DFT results

ScIrFeB₂ (I-4m2); DFT-LDA (remark: doubtful); formation energy -0.66 eV atom⁻¹
Sr₂ZrPdO₆ (Fm-3m); r2SCAN meta-GGA; formation energy -2.66 eV atom⁻¹
Mg₂Sc₂Hf (I4/mmm); revTPSS (remark: doubtful: it includes the strain energy of another functional's geometry); formation energy -0.04 eV atom⁻¹
CaCd₂O₃ (Cmmm); r2SCAN meta-GGA; formation energy -1.58 eV atom⁻¹
Tl₂O₆BrCl (R3m); rSCAN (remark: doubtful: it includes the strain energy of another functional's geometry); formation energy -0.32 eV atom⁻¹
Mg₃CdO₄ (R-3m); MACE-MPA-0 (machine-learned potential); formation energy -2.38 eV atom⁻¹
ZrPt2Si2 (I4/mmm); DFT-LDA; formation energy -0.87 eV atom⁻¹
ZnAl₂O₄ (Cmcm); rSCAN (remark: doubtful: it includes the strain energy of another functional's geometry); formation energy -2.72 eV atom⁻¹; vs expt.: ZnAl2O4 (Fd-3m): formation enthalpy = -2071 kJ/mol (298 K)
TaWZr₂C₄ (R-3m); r2SCAN meta-GGA; formation energy -0.74 eV atom⁻¹
In₂AlP₂As (Cm); r2SCAN meta-GGA; formation energy -0.48 eV atom⁻¹
alpha-V₃S; r²SCAN+D3(BJ)-ATM; formation energy -0.68 eV atom⁻¹
Rh₄Pd₅ (I4/mmm); r2SCAN meta-GGA; formation energy 0.10 eV atom⁻¹